Simulation summary

With r2SCAN meta-GGA, we obtain for trivanadium tetrasulfide (V$_3$S$_4$) (space group P6$_3$/m) a paramagnetic Curie temperature θ$_p$ of -637 K.
Calculations on C7H3BaNO4 (space group C2/c) with r2SCAN+rVV10 yield a barium 5p occupation number per atom of 6.0, a barium 5p band centre (filled states only, valence band top at zero) of -10.05 eV, a carbon 2p occupation number per atom of 2.5, a carbon 2p band centre (filled states only, valence band top at zero) of -4.86 eV, an oxygen 2p occupation number per atom of 4.8 and an oxygen 2p band centre (filled states only, valence band top at zero) of -2.46 eV.
Calculations on Al$_2$CrNiRh$_2$Ti$_2$ (space group P$\bar{4}$m2) with r2SCAN meta-GGA yield an absolute value of the nuclear quadrupole coupling constant of chromium of 1.36 MHz, a highest NQR transition frequency for Cr of 0.681 MHz, an electric field gradient V$_{zz}$ at Ni of -0.81 ×10²¹ V/m², an electric field gradient asymmetry η at the nickel nucleus of 0.00, an absolute value of the nuclear quadrupole coupling constant of nickel of 3.16 MHz and a highest NQR transition frequency for Ni of 1.58 MHz.
Calculations on AlGaLi$_2$Pt$_2$Ti$_2$ (space group P$\bar{4}$m2) with r2SCAN meta-GGA yield an average electron effective mass of 0.91 mₑ.